{"compound": "(2×1)-reconstructed Si0.5Ge0.5(100) with each dimer atom capped by one Cl", "system": "reaction Cl* + GeH4 → H* + GeH3Cl, supercell area 1.22 nm², p_gas = 10 Pa", "method": "transition-state theory on optB88-vdW//r2SCAN+rVV10", "remark": "r2SCAN+rVV10 missed its lab check on sticking probabilities; one random arrangement of the alloy", "common logarithm of the net per-site reaction rate in s⁻¹ at 150 °C, competition from other reactions ignored": -11.6, "common logarithm of the net per-site reaction rate in s⁻¹ at 250 °C, competition from other reactions ignored": -9.0, "common logarithm of the net per-site reaction rate in s⁻¹ at 350 °C, competition from other reactions ignored": -7.3, "common logarithm of the net per-site reaction rate in s⁻¹ at 450 °C, competition from other reactions ignored": -6.0}
{"compound": "polar orthorhombic (Pca21) ZrO2 with Sn on 6.25% of the cation sites and uncompensated vacancies on 3.12% of the O sites", "system": "stress-free, one quasi-random Zr30Sn2O62 cell, uniform polarization reversal with the polar and spacer layers swapping roles", "method": "r2SCAN+rVV10", "remark": "not checked against measurements", "polarization reversal barrier [meV per formula unit]": 55.9, "energy offset of the reversed-polarization state from the starting state, without dopant migration [meV per formula unit]": 43.0, "ferroelectric polarization Ps along c, half of the total reversal 2P_s [μC/cm2]": 48.1}
{"compound": "polar orthorhombic (Pca21) ZrO2 with S on 6.25% of the anion sites", "system": "no applied stress, Zr32O60S4 model cell, single-domain crystal, axis convention: 1 the longest axis, 3 parallel to P on the fluorite-referenced branch", "method": "HSE06", "remark": "not checked against measurements", "elastic constant C11 [GPa]": 328, "elastic constant C22 [GPa]": 333, "elastic constant C33 [GPa]": 330, "elastic constant C23 [GPa]": 121, "elastic constant C13 [GPa]": 94, "elastic constant C12 [GPa]": 149}
{"compound": "second transition state in the aqueous cleavage of the Al-N bond of Al(OH)2(H2O)-NHAl(OH)2(H2O) (a cluster model of AlN) by two HF", "system": "3 further explicit waters, etchant at 1 mol/L, its parts already together, a path on which the metal first binds the new group; at this point: Al-F forms", "method": "ωB97M-V/SMD//B3LYP-D4", "WBI of the Al–N bond to the leaving group": 0.45, "IAO-derived charge of the aluminum center [e]": 1.53, "leaving N atom charge (IAO) [e]": -1.06, "WBI of the forming Al–F bond": 0.13}
{"compound": "a free-standing (001) film of 6 cation layers cut from polar orthorhombic (Pca21) HfO2", "system": "polar axis c, 1×2 cell, with 2 × (OH⁻ added on the positive face and H⁺ added on the negative face), doped with 1 Y for Hf and 1 interstitial H per 52 Å² cell, dopants in the outermost cation layer at the polarization's positive face", "method": "r2SCAN on r2SCAN+rVV10 geometries", "remark": "not checked against measurements", "solution energy (taking up bixbyite Y2O3 and H2O and giving off monoclinic HfO2) [eV per Y]": -1.277}
{"compound": "B2H6 adsorption complex on clean W(110)", "system": "0.88 intact molecules per nm²", "method": "r2SCAN+rVV10", "remark": "partly dissociated, with a bond stretched by over 18%; at best metastable, as a reacted form is lower in r2SCAN+rVV10", "shortest B-W bond length between adsorbate and surface [angstrom]": 2.32, "shortest H-W bond length between adsorbate and surface [angstrom]": 1.79, "largest change in boron-hydrogen bond length on adsorption [angstrom]": 0.241}
{"compound": "single-layer AlS with a GaSe-type structure stacked on polar single-layer α-In2Se3", "system": "2×2 on √3×√3 cells, rotated by 30°, the polar layer strained to fit, the polar layer's dipole away from GaSe-type AlS, which lies on its sixfold side", "method": "HSE06 on r2SCAN+rVV10 geometries", "remark": "not checked against measurements", "valence band offset (GaSe-type AlS's edge minus the polar layer's) [eV]": 0.348, "valence band edge of GaSe-type AlS relative to the vacuum below the polar layer [eV]": -5.368, "conduction band offset (GaSe-type AlS's edge minus the polar layer's) [eV]": 1.517, "conduction band edge of GaSe-type AlS relative to the vacuum below the polar layer [eV]": -2.683}
{"compound": "isolated neutral Cs–Pt diatomic system", "system": "lowest-energy electronic solution found, vs. two non-interacting atoms", "method": "scalar-relativistic r2SCAN", "remark": "not checked against measurements", "interatomic potential energy U(r) at r = 0.9 Å [eV]": 548.3, "interatomic potential energy U(r) at r = 1 Å [eV]": 343.9, "interatomic potential energy U(r) at r = 1.1 Å [eV]": 216.5}
{"compound": "a-InGaZnO4 at a low density of 5.24 g/cm³", "system": "O atom (bonded to 3 Ga at 1.83 to 1.95 Å), defect-free quenched configuration #1", "method": "r2SCAN with semicore states", "remark": "such values missed their lab check; a learned potential made the glass", "¹⁷O NMR quadrupolar coupling parameter C_Q [MHz]": 4.21}
{"compound": "Cu 5-mer on clean Si(100) reconstructed p(2×2) with buckled dimers", "system": "lowest-energy flat-lying configuration", "method": "r2SCAN+rVV10", "closest Cu···Cu contact within the cluster [angstrom]": 2.38, "nearest-neighbor distance to a surface Si atom [angstrom]": 2.28, "cluster net spin magnetic moment from Hirshfeld analysis [Bohr magnetons]": 0.0, "cluster–substrate binding energy excluding the relaxation of the detached cluster (positive = bound) [eV]": 10.47}
{"compound": "substrate-free HfO2 film 6 cation layers thick, cut parallel to the (001) plane of the antipolar Pbca crystal", "system": "top and bottom surfaces each with 2 H2O added per 52 Å², Miller indices of the 10.0 × 5.2 × 5.0 Å cell", "method": "LDA on r2SCAN+rVV10 geometries", "remark": "not checked against measurements", "E − E_ref (ref.: bulk monoclinic P21/c with isolated H2O at 0 K) [meV per cation]": 242.4, "bulk energy of the parent phase with respect to monoclinic P21/c bulk [meV per cation]": 28.9}
{"compound": "α-cristobalite SiO2(101) with 4.9 single silanols per nm²", "system": "Si atom (in a molecule with no bond to the surface; bonded to 3 O and C) of intact adsorbed (3-aminopropyl)triethoxysilane, coverage 0.61 per nm²", "method": "r2SCAN on r2SCAN+rVV10 geometries", "Si Bader charge (ground state) [e]": 3.09, "Si Bader charge (core-hole state, incl. hole charge) [e]": 2.94, "adsorbate's uptake of Bader electrons in response to core ionisation (overstates the charge transfer)": 0.05}
{"compound": "gas-phase dissociation Hf(NMe2)(OEt) → Hf(OEt) + NMe2", "method": "B2GP-PLYP-D3(BJ)//ωB97X-D3(BJ)", "remark": "not checked against measurements", "bond dissociation energy (BDE) at 0 K [eV]": 4.00}
{"compound": "an isolated pair of neutral Al and Nb atoms", "system": "lowest electronic state found", "method": "scalar-relativistic r2SCAN", "energy difference ΔE between the second-lowest and lowest electronic configurations found at a separation of 0.2 Å [eV]": 0.21, "energy difference ΔE between the second-lowest and lowest electronic configurations found at a separation of 0.45 Å [eV]": 0.92, "energy difference ΔE between the second-lowest and lowest electronic configurations found at a separation of 0.5 Å [eV]": 0.76, "energy difference ΔE between the second-lowest and lowest electronic configurations found at a separation of 0.9 Å [eV]": 0.79, "energy difference ΔE between the second-lowest and lowest electronic configurations found at a separation of 1 Å [eV]": 0.05, "energy difference ΔE between the second-lowest and lowest electronic configurations found at a separation of 1.1 Å [eV]": 0.77}
{"compound": "gas-phase dissociation Ir(MeCp)(C2H4)2⁻ → Ir(MeCp)(C2H4)⁻ + C2H4", "method": "ωB97M-V//ωB97X-D3(BJ)", "remark": "not checked against measurements; the ion is at best metastable", "dissociation energy at 0 K [eV]": 0.60}
{"compound": "4H-SiC", "space_group": "P63mc", "system": "O on C's site next to interstitial H, 4H polytype, charge +1, C1 symmetry, atom: the defect's O, with 3 Si and 1 H as neighbours", "method": "r2SCAN", "remark": "the structure may be metastable in r2SCAN", "largest principal self-force constant with all other atoms frozen [eV/Å²]": 21.7, "second-largest eigenvalue of the single-atom Hessian (all other atoms frozen) [eV/Å²]": 16.4, "self-force constant along the softest principal axis with the rest of the lattice frozen [eV/Å²]": 8.06}
{"compound": "isolated neutral Cr–W diatomic system", "system": "lowest-energy electronic solution found, vs. two non-interacting atoms", "method": "scalar-relativistic r2SCAN", "remark": "not checked against measurements", "interatomic potential energy U(r) at r = 0.7 Å [eV]": 662.2, "interatomic potential energy U(r) at r = 0.8 Å [eV]": 368.6, "interatomic potential energy U(r) at r = 0.9 Å [eV]": 209.4}
{"compound": "non-crystalline In2O3", "system": "In atom (bonded to 5 O; 3.02 Å from the defect) at an O vacancy holding two H (charge 0; as two H on metals; the missing O was bonded to 4 In; nearest metals In at 2.0 Å, In at 2.1 Å, In at 2.9 Å, In at 3.2 Å and In at 3.6 Å)", "method": "LAK on r2SCAN geometries", "remark": "such values missed their lab check, which had only other elements; a learned potential made the glass; the structure isn't a minimum in HSE06; the sign means little, as η is near 1", "¹¹⁵In nuclear quadrupole coupling constant (C_Q) [MHz]": -296}
{"compound": "NiAl", "space_group": "Pm-3m", "system": "free-standing 0.74 nm thick (111) film, 9 atomic layers, both faces Al-terminated, with 7.1 N atoms/nm² adsorbed in an ordered layer on the top face", "method": "PBEsol on rescaled r2SCAN geometries", "remark": "this method missed its lab check on elements' work functions", "average work function of the top and bottom surfaces [eV]": 4.31}
{"compound": "TiCl3(ads) on TiSi2(111) (C54 phase, Si termination) with a precoverage of 13.2 Si/nm²", "system": "supercell area of 1.36 nm²", "method": "rev-vdW-DF2", "remark": "this method missed its lab check on clean surfaces; the search may have missed a lower arrangement of the layer", "adsorption energy (negative values indicate binding) [eV]": -2.17, "change in E_ads with respect to the pristine surface (positive = less strongly bound) [eV]": -0.22}
{"compound": "a Si vacancy near the interface of Si3N4 on Si(001)", "system": "1.1 Å into the Si from interface 2, at a site bonded to 2 N + 2 Si", "method": "HSE06", "remark": "one site in one model", "net spin polarization N↑ − N↓ in charge state 0 [Bohr magnetons]": 0.00, "closest N···Si approach across the vacancy at charge state 0 [angstrom]": 1.71}
{"compound": "SiC (polytype 3C, space group F-43m, dopant Sb, Si-site dopant occupancy 6.25%, concentration 3.0×10²¹ cm⁻³)", "system": "periodic charge-neutral doping, pristine r2SCAN lattice constants", "method": "r2SCAN", "remark": "not checked against measurements", "SOC-induced change in EF − E_CBM (undoped host, rigid-band approximation, same electron concentration) [eV]": 0.000}
{"compound": "amorphous SiO2 between TiN(001) electrodes with 1.7 more O per nm²", "system": "interstitial O (2.0 Å into the amorphous SiO2 from the electrode's outer plane; nearest its centre are O at 0.0 Å, Si at 1.7 Å and Ti at 1.8 Å) in a stack", "method": "PBEsol on r2SCAN geometries", "remark": "atoms' shifts narrowly missed their lab check; one small model of the interface", "defect-induced N 1s core-level binding-energy shift without final-state effects, for an individual atom 2.9 Å from the defect centre [eV]": -0.13, "defect-induced N 1s core-level binding-energy shift without final-state effects, for an individual atom 3.1 Å from the defect centre [eV]": -0.10, "defect-induced O 1s core-level binding-energy shift without final-state effects, for an individual atom 3.2 Å from the defect centre [eV]": -0.08, "defect-induced N 1s core-level binding-energy shift without final-state effects, for an individual atom 3.3 Å from the defect centre [eV]": -0.14, "defect-induced Si 2p core-level binding-energy shift without final-state effects, for an individual atom 3.3 Å from the defect centre [eV]": -0.26, "defect-induced Ti 2p core-level binding-energy shift without final-state effects, for an individual atom 3.3 Å from the defect centre [eV]": 0.15}
{"compound": "interstitial O2 molecule in amorphous In-Ga-Zn oxide (In:Ga:Zn = 5:1:6)", "system": "site bordering a void, geometry at charge 0: spin-triplet O2, both O atoms without metal bonds", "method": "HISS", "remark": "a learned potential made the glass; not checked against measurements, and a related check on crystals missed; one site in one model", "effective U of the defect [eV]": 1.13}